DFT results

- VGe (P2₁3, cubic): r²SCAN ρ 7.23 g/cm3, energy relative to competing phases 75 meV/atom, E_coh per atom 4.54 eV per atom, density of states at the Fermi level 0.46 per eV per atom
- P-4m2 HgCdTe2(100) [zincblende (110)] on Pa-3 SrN2O6(110): r²SCAN+rVV10 with HSE06 band edges valence band step from SrN₂O₆ to HgCdTe₂ 4.04 eV, conduction band step from SrN₂O₆ to HgCdTe₂ -1.31 eV
- cubic PbTe(100) covered by cubic Ca₃SnO(110): r²SCAN+rVV10 W_sep 0.889 J m⁻², minimum interfacial distance 3.01 angstrom, interface dipole potential -1.45 eV
- monoclinic Mg₃P₂O₈(011) covered by cubic Cu(111): r²SCAN+rVV10 (remark: this method failed a lab check: work of separation) W_sep 0.497 J m⁻²
- monoclinic Cu₂SiSe₃(010)/cubic SrTiO₃(110) interface: r²SCAN+rVV10 with HSE06 band edges valence band step from SrTiO₃ to Cu₂SiSe₃ 2.78 eV, conduction band step from SrTiO₃ to Cu₂SiSe₃ 0.856 eV
- Fm-3m TbAs(100) on Fm-3m BaO(100): r²SCAN+rVV10 with HSE06 band edges (remark: this method failed a lab check: a barrier's change between two metals on one substrate; 4f levels left out) n-type SBH 1.28 eV, p-type SBH 1.95 eV
- cubic NbRh₃(110) covered by cubic Pt(110), coincidence cell 3: r²SCAN+rVV10 W_sep 6.39 J m⁻², minimum interfacial distance 2.72 angstrom, interfacial contact potential 1.41 eV
- cubic Ag(100)/cubic BaSnO₃(100) contact: r²SCAN+rVV10 with HSE06 band edges (remark: this method failed a lab check: a barrier's change between two metals on one substrate) n-type SBH 0.0543 eV, p-type SBH 2.53 eV
- Fm-3m GeTe(100) on P63/mmc SrAgP(10-14), fit 3: r²SCAN+rVV10 W_sep 0.962 J m⁻², minimum interfacial distance 2.36 angstrom, interface dipole potential 0.988 eV
- rhombohedral CuInO₂(01-12) covered by trigonal Sc₂C(01-11): r²SCAN+rVV10 minimum interfacial distance 2.04 angstrom, interface dipole potential -0.664 eV
- Sb₃Pt gate on a-HfO₂: r²SCAN (remark: a learned potential made the glass; this method failed a lab check: effective work function on HfO₂) effective work function of the metal on the dielectric 4.80 eV
- cubic SrO(100) covered by tetragonal OsAl₂(001): r²SCAN+rVV10 W_sep 0.966 J m⁻², minimum interfacial distance 1.83 angstrom, interface dipole potential 2.75 eV
- MgF₂(110) covered by Ag(001): r²SCAN+rVV10 interfacial separation 2.21 angstrom
- monoclinic BaTi₂O₅(001) covered by cubic Ag(111): r²SCAN+rVV10 (remark: this method failed a lab check: work of separation) W_sep 0.421 J m⁻²
- Laves phase Ni₃Ti₂Si, compare: mixture: LDA against the same mixture relaxed again E(compound) − E(competing-phase mixture) in DFT-LDA 30 meV/atom
- cubic InP(110) covered by orthorhombic CaZrO₃(001): r²SCAN+rVV10 W_sep 1.35 J m⁻², minimum interfacial distance 2.14 angstrom, interface dipole potential -1.70 eV
- R-3m PdCoO2(01-12) on Fm-3m Pt(110), fit 3: r²SCAN+rVV10 W_sep 2.45 J m⁻², minimum interfacial distance 2.04 angstrom, interfacial contact potential -0.232 eV
- orthorhombic CaTiO₃(010) covered by cubic Ta(110), coincidence cell 4: r²SCAN+rVV10 minimum interfacial distance 2.06 angstrom, interface dipole potential 0.921 eV
- (0001) Sc₆SeO₁₂ surface (R-3, rhombohedral): r²SCAN semilocal ionization energy 7.20 eV, semilocal electron affinity χ = E_vac − E_C 3.85 eV
- monoclinic Ba₂Bi₂O₅(10-1) covered by hexagonal Si₃N₄(10-10), coincidence cell 2: r²SCAN+rVV10 W_sep 2.32 J m⁻², minimum interfacial distance 1.61 angstrom, interface dipole potential 3.81 eV
- ε-TaN-structured TaN(11−20) covered by Cu(111): r²SCAN+rVV10 W_sep 2.04 J m⁻², adhesion energy W_ad (capped at twice the metal's surface energy) 2.04 J m⁻², Young's contact angle 84.2 °, interfacial separation 1.98 angstrom
- rhombohedral YOF(0001) covered by cubic BaF₂(111): r²SCAN+rVV10 W_sep 0.528 J m⁻², minimum interfacial distance 2.22 angstrom, interface dipole potential -0.637 eV
- MoSi₂–InGaP₂(001) interface: r²SCAN interfacial energy 1.71 J m⁻²
- Zn₂AsI (I-42d, tetragonal): HSE N_v*K* for holes (HSE06) 0.8, smallest eigenvalue of the HSE06 hole effective mass tensor 0.44 mₑ, HSE06 hole effective mass along the heaviest direction 0.83 mₑ, minimum same-k energy spacing between the topmost valence band and the next near the valence band maximum in HSE06 0.13 eV, assured p-type complexity factor at the HSE06 level 0.8, assured hole density-of-states effective mass (HSE06) 0.45 mₑ
- tetragonal BaCu₂O₂(001)/orthorhombic Sb₂S₃(101) interface, coincidence cell 2: r²SCAN+rVV10 with HSE06 band edges valence band step from Sb₂S₃ to BaCu₂O₂ 0.569 eV, conduction band step from Sb₂S₃ to BaCu₂O₂ 1.37 eV
- orthorhombic TlF₃(101)/rhombohedral KLuS₂(0001) interface, coincidence cell 2: r²SCAN+rVV10 with HSE06 band edges valence band step from KLuS₂ to TlF₃ -3.77 eV, conduction band step from KLuS₂ to TlF₃ -3.81 eV
- cubic Pt(100)/rhombohedral Zn₂SiO₄(21-31) contact: r²SCAN+rVV10 with HSE06 band edges (remark: this method failed a lab check: a barrier's change between two metals on one substrate) n-type SBH 1.99 eV, p-type SBH 2.86 eV
- junction between AlGaSb (68.75% Al) and AlGaSb (18.75% Al) grown on AlSb(001): HSE06 + SOC conduction band step from Al₀.₆₈₇₅Ga₀.₃₁₂₅Sb to Al₀.₁₈₇₅Ga₀.₈₁₂₅Sb -0.405 eV, valence band step from Al₀.₁₈₇₅Ga₀.₈₁₂₅Sb to Al₀.₆₈₇₅Ga₀.₃₁₂₅Sb -0.252 eV, calculated bandgap of Al₀.₆₈₇₅Ga₀.₃₁₂₅Sb 1.35 eV, calculated bandgap of Al₀.₁₈₇₅Ga₀.₈₁₂₅Sb 0.691 eV
- La₂SiO₅(−101) covered by Fe(110): r²SCAN+rVV10 with HSE06 band edges n-type SBH 2.42 eV
- tetragonal MgH₂(101)/tetragonal CuInSe₂(110) interface, coincidence cell 2: r²SCAN+rVV10 with HSE06 band edges valence band step from CuInSe₂ to MgH₂ -2.00 eV, conduction band step from CuInSe₂ to MgH₂ 2.14 eV
- BaIn gate on a-Al₂O₃: r²SCAN (remark: a learned potential made the glass) separated-electrode WF 2.26 eV, W_sep (unrelaxed) 1.83 J m⁻²
- I-42d ZnSnAs2(110) on P-3m1 BaMg2Sb2(0001): r²SCAN+rVV10 with HSE06 band edges valence band step from BaMg₂Sb₂ to ZnSnAs₂ -0.0666 eV, conduction band step from BaMg₂Sb₂ to ZnSnAs₂ -0.589 eV